Simulation summary

crystal; space group; case; theory; result
BaBi2O4; C2/m; -; the RPA on a reaction (on r2SCAN's orbitals); average potential for lithium uptake down to 1.5 V in the random phase approximation 1.86 V
AgGaTe2; I-42d; (110) surface; r2SCAN+rVV10; surface energy σ 0.40 J/m2